## P diffusion along the Σ5 (210)[001] symmetric tilt grain boundary in bcc Mo
r2SCAN results
remark: this method missed its lab check
energy penalty for substitutional occupancy by P relative to its most stable state there: 0.00 eV
energy difference between the substitutional P–vacancy pair on Mo sites and the most stable state of P there: 1.43 eV